First-principles data

Q: What does HSE06 + transition-state theory with r²SCAN prefactors give for H at an interstitial site in low-density amorphous InGaZnO4, ρ = 4.75 g cm⁻³ (average over sites) (remark: a learned potential made the glass; not checked against measurements)?
A: The base-10 logarithm of the transition-state-theory rate (per second) of the lowest-barrier proton migration step to another O, q = +1, 100 °C is 3.8, the base-10 logarithm of the transition-state-theory rate (per second) of the lowest-barrier proton migration step to another O, q = +1, 250 °C is 6.2 and the base-10 logarithm of the transition-state-theory rate (per second) of the lowest-barrier proton migration step to another O, q = +1, 400 °C is 7.7.